First-principles data

1. In3AlAs4 (P-43m), Li_Al defect, chemically ordered alloy: DD-RSH-CAM minimum Li–As interatomic distance in charge state -2 2.44 angstrom, off-center distance of the Li dopant, charge state -2 0.02 angstrom
2. amorphous phase of In-Ga-Zn-O with 10:1:1 cation stoichiometry, In atom (with a share of the trapped electrons; neighbours O at 2.12, 2.12 and 2.14 Å; nearest metal Ga at 2.69 Å; 2.64 Å from the defect) at interstitial H (charge -1; as a hydroxyl; nearest metals In at 2.6 Å, In at 2.6 Å, In at 2.8 Å, In at 2.9 Å and Zn at 2.9 Å): LAK ΔSCF on r2SCAN geometries (remark: not checked against measurements; a learned potential made the glass; metals trap two of the electrons, and in HSE06 such forms are almost never as stable as charge +1; includes a lasting rearrangement of the glass; without the cell's charged background, about 0.2 eV higher per unit of positive charge) In 3d core-level binding energy shift relative to the In average in the defect-free film -0.29 eV
3. Sn (I41/amd), A5 (β-Sn) structure, shear system (110)[001], other stress components free to relax: r2SCAN (remark: past the first instability in r2SCAN) effective elastic constant of the slowest sound wave at shear strain γ = 10.5% -7.0 GPa
4. aqueous-phase hydrolysis of the Si-O linkage by water in the SiF3-OSiH3 cluster representing SiO2, alternative associative route rather than the lowest found, in neat water with 4 additional explicit waters: ωB97M-V/SMD//B3LYP-D4 (remark: this method missed its lab check) ΔG‡(25 °C, largest rise from reactants or any earlier minimum) 33.4 kJ mol⁻¹
5. HfZrO4 (Pc), Ta_Hf-H_i associate, total spin moment of 0 μB in the +2 charge state and 1 μB in the +1 charge state: r2SCAN (remark: one charge is never the lowest (negative U); the pair isn't bound at some charges; from an extrapolated curve; such barriers missed their lab check, and real ones can be far lower) classical barrier to electron trapping by the defect in charge state +2, from configuration-coordinate curves 0.00 eV, Marcus barrier for electron capture in charge state +2 0.00 eV
6. Se vacancy near the interface of h-BN on monolayer WSe2, distance to interface 1 = 1.6 Å, in 1L-WSe2: HISS (remark: one site in one model; includes a wider rearrangement of the stack; the same calculation in HSE06 missed its lab check) (0/-1) charge transition level above the VBM of monolayer WSe2 1.20 eV
7. F out-diffusion at the Co/Si-terminated CoSi(100) surface, weakest-bound of 4 F adatoms per supercell (5.1 atoms/nm²), from its preferred site 2.15 to 4.3 Å below the surface to its preferred subsurface site in the top 2.15 Å, others still adsorbed: BEEF-vdW on rescaled rev-vdW-DF2 geometries (remark: not checked against measurements; metastable, as a structure with a displaced host atom lies lower; the saddle leads to a state with a displaced host atom; not the effective barrier, as the route passes a lower minimum that would trap the atom) energy of the saddle point relative to the starting site, without zero-point energy 0.50 eV
8. BH3 on Ru(10-15) + 2.4 Me-amd/nm² precoverage, 1.69 nm² cell, Me-amd: N,N'-dimethylacetamidinate: rev-vdW-DF2 minimum adsorbate–surface B–Ru distance 2.19 angstrom, minimum adsorbate–surface H–Ru distance 1.75 angstrom, r_max(B–H), adsorbate-internal bonds 1.37 angstrom